Calculated properties

B4P2AsSb (P-4m2), neutral phosphorus vacancy, periodic cell with 32 atoms / HSE06 / calculated energy gap between occupied and unoccupied states: 0.000 eV
Hf3ZrS5Se3 (P3m1), V substituting for Hf (site 2 of 3), 1 in 9 / GGA-PBEsol (remark: doubtful: the moment doesn't fit the electron count, so bands are partly filled on this k-mesh) / calculated energy gap between occupied and unoccupied states: 0.000 eV